Relaxed structures from a DFT study of interstitial O near the interface of orthorhombic HfO2(100) on amorphous SiO2

They can include metastable forms and reference structures, such as a clean host or a free molecule. Learned potentials proposed many of the starting structures, and made any amorphous part.

A periodic cell (Hf50O175Si37, charge -2), relaxed in HSE06:
262
Lattice="11.2608 0 0 0.0512 11.2991 0 0 0 25.829" pbc="T T T"
O 9.669 7.936 0.019
O 11.199 10.171 0.029
O 6.755 1.029 0.12
O 2.889 5.983 0.137
O 4.947 7.61 0.205
O 7.258 8.809 0.249
O 9.313 1.875 0.276
O 0.375 6.74 0.309
O 4.894 4.123 0.395
O 2.478 10.898 0.385
Hf 2.413 1.802 0.963
Hf 9.112 4.081 0.957
Hf 1.122 4.952 1.019
Hf 3.571 9.285 1.138
Hf 11.284 8.534 1.2
Hf 5.896 2.766 1.336
Hf 4.637 5.844 1.286
Hf 6.842 10.65 1.267
Hf 10.451 0.567 1.431
Hf 8.215 7.341 1.404
O 8.791 10.67 1.725
O 4.245 1.575 1.773
O 10.902 3.664 1.846
O 6.578 6.146 1.855
O 1.884 8.392 1.901
O 0.98 1.038 2.434
O 7.691 3.282 2.391
O 5.348 10.009 2.408
O 2.034 3.336 2.451
O 9.916 7.858 2.549
O 3.201 5.51 2.62
O 8.884 5.551 2.558
O 4.183 7.82 2.629
O 6.482 0.976 2.68
O 11.022 10.151 2.661
O 0.744 6.082 2.917
O 5.311 3.973 2.996
O 7.508 8.607 2.954
O 3.06 10.63 2.995
O 9.799 1.59 3.071
Hf 4.64 0.479 3.611
Hf 0.292 2.782 3.623
Hf 7.068 5.049 3.636
Hf 2.459 7.257 3.63
Hf 9.277 9.605 3.714
Hf 7.946 1.769 3.99
Hf 3.449 4.009 4.013
Hf 10.304 6.227 4.026
Hf 5.669 8.517 3.968
Hf 1.302 10.783 3.981
O 5.844 6.46 4.446
O 3.526 1.922 4.452
O 10.353 4.176 4.497
O 1.291 8.71 4.488
O 8.092 11.014 4.486
O 0.547 1.226 4.995
O 7.299 3.503 5.007
O 9.566 8.016 5.024
O 5.08 10.281 5.027
O 2.787 5.753 5.087
O 6.166 1.256 5.241
O 1.721 3.479 5.227
O 8.486 5.725 5.174
O 3.95 8.015 5.206
O 10.716 10.271 5.218
O 6.959 8.745 5.628
O 9.171 1.961 5.657
O 4.683 4.198 5.694
O 0.249 6.472 5.686
O 2.516 11.008 5.687
Hf 2.342 1.742 6.301
Hf 9.112 3.988 6.279
Hf 4.597 6.284 6.254
Hf 0.108 8.553 6.271
Hf 6.868 10.825 6.251
Hf 10.352 0.565 6.591
Hf 5.845 2.813 6.646
Hf 8.121 7.332 6.558
Hf 3.691 9.619 6.625
Hf 1.419 5.064 6.671
O 6.437 6.112 7.05
O 10.956 3.965 7.122
O 1.965 8.529 7.123
O 8.672 10.691 7.114
O 4.15 1.675 7.213
O 0.88 1.047 7.538
O 7.607 3.399 7.63
O 9.903 7.861 7.578
O 3.209 5.606 7.665
O 5.479 10.159 7.688
O 6.567 1.099 7.827
O 8.798 5.605 7.8
O 4.351 7.895 7.754
O 11.006 10.116 7.793
O 2.007 3.35 7.983
O 9.764 1.832 8.156
O 7.517 8.402 8.206
O 0.839 6.248 8.29
O 5.261 3.885 8.426
O 3.143 10.704 8.371
Hf 2.587 7.359 8.837
Hf 0.106 2.838 8.927
Hf 6.974 5.155 8.876
Hf 9.132 9.619 8.894
Hf 4.87 0.565 9.014
Hf 10.261 6.355 9.132
Hf 1.268 10.686 9.107
Hf 7.94 1.907 9.286
Hf 5.717 8.635 9.263
Hf 3.491 3.943 9.418
O 5.774 6.552 9.676
O 1.276 8.65 9.652
O 8.597 0.039 9.79
O 10.454 4.423 9.766
O 0.682 1.175 10.006
O 3.623 1.905 10.023
O 2.766 5.759 10.25
O 9.685 8.062 10.17
O 7.343 3.673 10.282
O 3.907 8.072 10.337
O 10.774 10.246 10.347
O 6.324 1.202 10.396
O 8.42 5.95 10.361
O 5.133 10.316 10.37
O 7.365 9.124 10.547
O 9.514 2.29 10.695
O 1.694 3.482 10.697
O 0.112 6.545 11.024
O 2.221 10.798 11.06
O 4.753 4.369 11.161
Hf 2.144 1.52 11.425
Hf 4.452 6.455 11.424
Hf 0.209 8.617 11.431
Hf 9.975 0.449 11.479
Hf 9.038 4.217 11.478
Hf 8.26 7.588 11.653
Hf 1.291 5.231 11.841
Hf 6.651 10.85 11.854
O 6.33 6.859 12.122
Hf 6.082 3.316 12.446
O 1.864 8.359 12.389
O 8.375 0.075 12.453
O 0.269 1.502 12.521
O 10.851 4.039 12.488
Hf 3.246 9.786 12.601
O 8.003 3.181 12.729
O 3.072 5.878 12.848
O 9.821 8.137 12.846
O 10.871 10.302 12.92
O 3.205 0.752 12.993
O 5.994 1.366 12.968
O 8.476 5.837 12.972
O 7.13 9.02 13.002
O 4.495 8.084 13.09
O 1.835 3.265 13.346
O 5.106 10.585 13.297
Si 0.226 2.859 13.36
Si 6.062 7.902 13.406
Si 4.657 0.876 13.784
O 4.333 2.842 13.765
O 0.851 5.836 13.767
O 6.241 4.662 13.903
Si 10.239 9.256 13.974
Si 7.454 5.652 14.246
Si 2.315 6.122 14.318
O 2.565 9.921 14.448
Si 3.018 3.4 14.504
O 6.673 7.073 14.657
O 10.903 2.646 14.802
O 0.197 8.671 14.854
O 2.96 4.87 15.143
O 9.068 9.551 15.076
O 2.477 7.41 15.268
Si 1.743 8.862 15.299
O 4.696 0.832 15.446
O 8.344 5.29 15.562
O 2.651 2.358 15.693
O 0.307 0.305 15.986
Si 10.932 1.773 16.143
O 9.378 1.582 16.546
Si 3.987 1.874 16.467
O 9.467 7.443 16.601
Si 9.063 9.005 16.612
O 4.858 3.251 16.653
Si 9.246 5.861 16.761
O 1.579 9.424 16.838
O 10.61 5 16.951
Si 0.427 10.498 17.183
O 0.425 2.658 17.267
O 7.362 3.087 17.267
O 7.619 9.188 17.391
O 10.22 9.822 17.411
Si 8.566 2.178 17.795
Si 5.943 3.637 17.771
O 3.665 1.364 17.977
Si 10.911 3.836 18.049
O 6.039 5.205 18.18
O 8.592 5.607 18.209
O 0.709 0.061 18.519
O 7.978 0.943 18.636
O 9.585 3.103 18.659
Si 6.961 8.939 18.871
O 5.536 2.807 19.098
Si 7.268 5.845 19.054
O 5.352 9.076 19.177
O 0.539 4.373 19.263
O 7.219 7.42 19.305
Si 4.265 1.866 19.406
O 1.203 6.904 19.661
O 7.689 9.959 19.892
Si 8.336 0.106 19.959
O 0.489 9.378 20.047
Si 0.243 10.956 19.989
O 4.795 0.589 20.211
O 9.954 11.246 20.152
Si 1.077 5.431 20.322
O 3.273 2.65 20.431
O 3.008 8.703 20.42
O 7.395 5.095 20.47
Si 1.467 8.23 20.551
Si 4.611 8.779 20.608
O 2.546 5.067 20.849
O 0.936 0.464 21.151
O 7.843 0.957 21.211
O 4.996 4.426 21.233
O 5.154 7.435 21.329
Si 3.497 3.926 21.435
O 0.135 5.507 21.637
Si 6.501 4.639 21.729
O 4.98 9.898 21.721
Si 4.673 0.177 21.772
O 0.97 7.939 22.064
O 3.226 0.474 22.338
O 7.098 3.266 22.298
Si 7.181 1.674 22.455
Si 1.658 0.674 22.564
O 5.727 1.005 22.669
Si 0.416 6.602 22.81
O 6.454 5.791 22.861
Si 5.428 7.046 22.883
O 3.29 3.705 23.026
O 1.349 2.14 23.164
O 4.047 6.716 23.617
O 8.127 1.418 23.741
O 10.328 6.717 23.671
O 6.146 8.246 23.715
O 1.248 10.861 23.651
O 1.606 6.228 23.811
Si 2.479 2.843 24.144
Si 2.8 6.955 24.655
O 3.304 1.721 24.927
O 2.64 8.473 25.164
Si 5.872 8.66 25.238
Si 1.176 11.024 25.243
Si 7.943 1.891 25.255
Si 10.165 6.392 25.268
O 1.877 3.546 25.519
O 10.669 4.761 25.524
O 7.444 3.383 25.605
O 5.209 10.079 25.64
O 0.607 1.189 25.748
O 8.622 5.845 25.798

A periodic cell (Hf50O175Si37, charge +2, net moment 2 μB), relaxed in HSE06:
262
Lattice="11.2608 0 0 0.0512 11.2991 0 0 0 25.829" pbc="T T T"
O 9.64 7.964 0.003
O 11.168 10.221 0.029
O 6.715 1.075 0.145
O 2.861 6.003 0.156
O 4.925 7.646 0.208
O 9.27 1.905 0.301
O 0.327 6.747 0.321
O 7.231 8.828 0.269
O 4.857 4.128 0.445
O 2.454 10.911 0.367
Hf 2.416 1.827 0.911
Hf 9.079 4.104 0.942
Hf 1.081 4.938 0.913
Hf 3.541 9.27 1.047
Hf 11.255 8.563 1.165
Hf 6.807 10.677 1.236
Hf 4.617 5.875 1.258
Hf 10.433 0.597 1.414
Hf 5.891 2.779 1.355
Hf 8.198 7.368 1.395
O 4.229 1.586 1.785
O 10.87 3.696 1.846
O 8.757 10.689 1.755
O 6.545 6.178 1.889
O 1.853 8.421 1.898
O 0.95 1.084 2.44
O 7.683 3.315 2.428
O 2.03 3.385 2.431
O 5.339 10.05 2.41
O 9.898 7.896 2.545
O 8.857 5.584 2.582
O 4.162 7.882 2.643
O 6.478 1.008 2.722
O 3.254 5.564 2.667
O 11.006 10.179 2.662
O 0.738 6.11 2.952
O 7.492 8.608 3.01
O 3.031 10.674 3.025
O 9.78 1.607 3.113
O 5.313 3.956 3.063
Hf 4.604 0.497 3.576
Hf 0.276 2.825 3.583
Hf 7.036 5.08 3.63
Hf 2.422 7.284 3.585
Hf 9.243 9.65 3.683
Hf 7.933 1.799 4
Hf 3.435 4.041 3.993
Hf 10.278 6.269 3.992
Hf 5.642 8.546 3.951
Hf 1.274 10.822 3.952
O 3.511 1.946 4.481
O 10.321 4.216 4.524
O 5.826 6.49 4.513
O 1.268 8.74 4.509
O 8.08 11.045 4.541
O 0.537 1.268 5.011
O 9.547 8.066 5.047
O 5.065 10.311 5.036
O 7.293 3.547 5.059
O 2.757 5.792 5.111
O 1.689 3.519 5.215
O 8.441 5.799 5.215
O 10.68 10.329 5.234
O 6.171 1.291 5.32
O 3.943 8.043 5.254
O 4.668 4.239 5.733
O 0.184 6.503 5.726
O 6.931 8.785 5.706
O 2.478 11.025 5.723
O 9.146 2.016 5.754
Hf 2.32 1.77 6.239
Hf 4.568 6.306 6.246
Hf 0.084 8.587 6.221
Hf 9.089 4.061 6.254
Hf 6.839 10.841 6.252
Hf 10.342 0.618 6.559
Hf 5.851 2.863 6.639
Hf 1.369 5.097 6.615
Hf 8.1 7.387 6.572
Hf 3.669 9.628 6.596
O 1.933 8.528 7.136
O 4.121 1.744 7.237
O 10.912 3.949 7.167
O 6.392 6.23 7.186
O 8.647 10.799 7.175
O 0.838 1.127 7.569
O 9.869 7.926 7.631
O 7.617 3.427 7.704
O 3.147 5.629 7.679
O 5.424 10.192 7.703
O 8.775 5.652 7.827
O 11.008 10.157 7.777
O 6.501 1.147 7.949
O 2.002 3.365 7.921
O 4.311 7.905 7.859
O 0.778 6.229 8.332
O 9.759 1.732 8.416
O 5.255 3.978 8.435
O 7.519 8.514 8.362
O 3.095 10.779 8.36
Hf 2.492 7.395 8.805
Hf 9.208 9.696 8.822
Hf 4.732 0.619 8.931
Hf 0.195 2.868 8.899
Hf 6.961 5.191 8.88
Hf 1.229 10.798 9.079
Hf 10.203 6.402 9.154
Hf 7.92 1.893 9.284
Hf 3.425 3.998 9.298
Hf 5.7 8.653 9.299
O 1.231 8.727 9.664
O 10.334 4.348 9.844
O 3.583 1.965 10.028
O 5.856 6.602 9.969
O 8.252 11.189 9.961
O 0.664 1.23 10.068
O 2.731 5.797 10.234
O 9.629 8.154 10.222
O 10.689 10.352 10.312
O 7.292 3.672 10.352
O 8.412 5.962 10.37
O 3.819 8.146 10.424
O 5.047 10.387 10.363
O 6.182 1.401 10.569
O 1.629 3.508 10.613
O 0.096 6.594 11.021
O 7.005 8.928 10.971
O 2.233 10.825 11.002
O 9.112 2.169 11.11
O 4.705 4.346 11.055
Hf 9.009 4.214 11.429
Hf 4.348 6.349 11.385
Hf 0.157 8.696 11.395
Hf 2.161 1.539 11.476
Hf 9.955 0.399 11.638
Hf 6.784 10.92 11.648
Hf 1.192 5.191 11.829
Hf 8.295 7.572 11.782
Hf 5.863 2.953 12.012
Hf 3.562 9.638 12.033
O 1.972 8.359 12.317
O 10.781 3.943 12.506
O 0.269 1.44 12.566
O 8.485 10.999 12.593
O 3.503 0.696 12.836
O 2.97 5.783 12.805
O 8.586 5.774 12.828
O 4.765 7.75 12.813
O 9.902 8.136 12.839
O 10.994 10.248 12.891
O 6.105 1.201 13.073
O 7.408 3.718 13.109
O 5.293 10.255 13.135
O 1.858 3.179 13.243
Si 0.235 2.809 13.403
O 4.438 3.2 13.46
O 7.312 8.087 13.471
Si 4.839 0.434 13.756
O 0.781 5.754 13.76
O 6.146 5.862 13.949
Si 5.922 7.505 13.923
O 2.64 9.655 13.914
Si 7.611 5.123 13.962
Si 10.323 9.236 13.993
Si 2.256 6.003 14.309
Si 3.132 3.375 14.354
O 10.9 2.6 14.83
O 0.319 8.597 14.76
O 2.904 4.768 15.122
O 2.559 7.33 15.14
Si 1.883 8.796 15.083
O 9.209 9.586 15.098
O 4.756 0.615 15.363
O 2.813 2.213 15.425
O 8.34 5.137 15.378
O 5.338 8.063 15.399
O 0.371 0.276 15.95
Si 10.955 1.713 16.189
Si 4.069 1.752 16.341
O 6.091 7.491 16.327
O 9.449 7.336 16.375
O 4.969 3.112 16.459
O 1.901 9.537 16.522
O 9.415 1.476 16.598
Si 9.224 5.763 16.619
Si 9.229 8.928 16.611
O 10.578 4.9 16.836
Si 0.656 10.423 17.088
O 7.405 3.045 17.196
O 0.468 2.619 17.274
O 10.545 9.572 17.321
O 7.854 9.206 17.446
Si 5.959 3.564 17.669
O 3.661 1.313 17.838
Si 8.57 2.133 17.812
Si 10.915 3.815 18.017
O 8.521 5.557 18.032
O 6.006 5.135 18.068
O 1.028 11.185 18.46
O 9.596 3.085 18.634
O 7.899 0.965 18.682
Si 7.232 5.802 18.941
Si 7.066 8.921 18.877
O 5.497 2.74 18.969
O 0.523 4.429 19.195
O 7.247 7.37 19.228
O 5.457 9.097 19.171
Si 4.223 1.812 19.3
O 1.24 6.919 19.644
O 10.007 0.015 19.818
Si 8.421 0.086 19.933
O 7.805 9.919 19.918
Si 0.333 10.92 19.905
O 4.724 0.534 20.117
O 0.473 9.348 20.125
O 3.241 2.619 20.317
Si 1.093 5.442 20.285
O 3.047 8.736 20.35
O 7.378 5.053 20.352
Si 1.522 8.228 20.555
Si 4.654 8.791 20.569
O 2.557 5.039 20.793
O 0.949 0.457 21.098
O 5.016 4.326 21.154
O 8.067 0.871 21.275
Si 3.501 3.876 21.344
O 5.145 7.431 21.306
Si 6.518 4.594 21.635
O 0.154 5.51 21.609
Si 4.677 0.175 21.698
O 5.003 9.899 21.701
O 1.099 7.895 22.086
O 7.187 3.245 22.192
O 3.247 0.485 22.323
Si 7.253 1.656 22.389
Si 1.668 0.66 22.513
O 5.774 1.026 22.517
O 6.438 5.741 22.78
Si 0.441 6.585 22.79
Si 5.43 7.008 22.843
O 3.298 3.668 22.947
O 1.343 2.116 23.139
O 4.057 6.694 23.623
O 1.245 10.867 23.63
O 10.345 6.74 23.652
O 6.163 8.188 23.713
O 8.093 1.433 23.76
O 1.585 6.169 23.845
Si 2.481 2.839 24.074
Si 2.792 6.932 24.626
O 3.307 1.748 24.917
Si 10.136 6.418 25.236
O 2.618 8.454 25.152
Si 5.869 8.664 25.205
Si 1.151 11.056 25.21
Si 7.905 1.924 25.251
O 1.861 3.561 25.456
O 10.624 4.768 25.495
O 7.409 3.415 25.632
O 5.202 10.088 25.608
O 0.592 1.219 25.749
O 8.597 5.876 25.809
